The reaction Zr-O-H* + TiCl4 → Zr-O-TiCl3* + HCl (next cycle's ligand exchange; following O-H* + ZrCl4 → O-ZrCl3* + HCl and then O-ZrCl3* + H2O → O-ZrCl2(OH)* + HCl and then O-ZrCl2(OH)* + H2O → O-ZrCl(OH)2* + HCl and then O-ZrCl(OH)2* + H2O → O-Zr(OH)3* + HCl; the grafted Zr is bonded to one O and one OH of the surface) on OH-terminated α-cristobalite SiO₂(101) with 4.9 OH nm⁻² as single silanols (simulation cell of area 1.63 nm²) was studied in r2SCAN+rVV10, where its highest occupied orbital energy E_HOMO of the unreacted slab (vacuum level at zero) equals -7.67 eV and its pre-reaction slab LUMO (vs. vacuum) equals -1.26 eV.